Calculations on Nb2Ru3Pt3 [Pmmm] with r²SCAN yield a bulk elastic modulus of 290 GPa.